PtNiAl2 (110) surface (Pmmm), 6.4 Å film | MACE-MPA-0 (machine-learned potential) | surface energy: 1.24 J/m²